Computed values

crystal & symmetry & method & remark & maximum zone-center phonon frequency (no LO-TO splitting) [1/cm] \\
\hline
tetragonal TiMo$_{2}$ & I4/mmm & r2SCAN & without LO-TO splitting & 271 \\
TiWN & P4/nmm & PBEsol & without LO-TO splitting & 547 \\